Simulation summary

Formula; Symmetry; Functional; Result
cubic Ra2EuWO6; Fm-3m, #225; r²SCAN; "magnitude of the Eu spin magnetic moment with spin-orbit coupling 6.40 μ_B; net spin moment with SOC 6.96 μB per formula unit"
hexagonal UAuSn; P6_3/mmc, #194; r²SCAN; V/N 25 Å³ per atom
monoclinic Ca2Pd2Au; C2/c, #15; r²SCAN; "free-carrier plasma frequency 3.83 eV; Fermi velocity vF (rms) 6.74 ×10⁵ m/s; ρ0λ product 23.1 ×10⁻¹⁶ Ω m²; smallest principal plasma frequency 3.61 eV; maximum Drude plasma frequency 4.07 eV; ρ0λ along the best axis 20.6 ×10⁻¹⁶ Ω m²"
orthorhombic YMg2Zn4; Immm, #71; r²SCAN; product of resistivity and electron mean free path along the least favourable axis 28.1 ×10⁻¹⁶ Ω m²
Na2CeBiS4; P2/m; r²SCAN; net spin moment 0.1 Bohr magnetons per atom
tetragonal LaCoGa3; I4mm, #107; r²SCAN; E_form -0.5 eV atom⁻¹
orthorhombic CuMgSnS4; Imma, #74; r²SCAN; density of states at the Fermi level 0.61 per eV per atom
tetragonal MgTi2V; P4/mmm, #123; r2SCAN + spin-orbit coupling; "local orbital moment on Ti for spin quantisation along the c axis -0.003 μ_B; local orbital moment on V for spin quantisation along the c axis -0.021 μ_B; orbital magnetic moment of titanium with spins along the a axis -0.003 μ_B; orbital magnetic moment of vanadium with spins along the a axis -0.018 μ_B"
monoclinic AgV2(PO4)(P2O7); C2/c, #15; r2SCAN+U; "spin splitting between the valence band edges 1.03 eV; absolute difference between majority- and minority-spin CBM energies 1.23 eV"
rhombohedral Na4Cr3NpS8; R-3m, #166; r²SCAN; net spin moment 0.0 Bohr magnetons per atom
tetragonal PtCOCl2; P4_2/m, #84; r2SCAN+rVV10; atomization energy per atom with SOC 4.41 eV atom⁻¹
orthorhombic CaAgAu2; Pmmn, #59; r²SCAN; "ε″ (interband, 3 eV) 3.0; ε″ (interband, 5 eV) 5.4"
monoclinic K3Ba2AmO6; C2/m, #12; r²SCAN; "Vzz(Ba) 18.3 ×10²¹ V/m²; Ba-site field-gradient asymmetry parameter 0.13; magnitude of CQ(Ba) 105 MHz; highest-frequency Ba NQR line 52.4 MHz"
MgMn2Pd9; P4/mmm; r²SCAN; maximum sphere-projected spin moment 4.18 μ_B
orthorhombic Rb2AuVSe4; Fddd, #70; r2SCAN+rVV10; calculated direct band gap with SOC 1.25 eV
Rb6BiSb; P-6m2; HSE; calculated VBM–CBM gap 0.5 eV